DFT results

Task: estimate the r2SCAN+rVV10 result for ZrO2 (Pca2₁) ((011) film at 0% biaxial strain) (remark: not checked against measurements).
Answer: theoretical band gap E_g 4.4 eV

Q: What does HSE06 on r2SCAN+rVV10 geometries give for rutile TiO2 with 1 Ti replaced by Ca and 2 O by F in a supercell of 16 formula units (lowest arrangement found, stress-free, space group P1) (remark: not checked against measurements; the rutile cell can't hold a distortion that may lower it)?
A: The theoretical band gap E_g is 3.5 eV.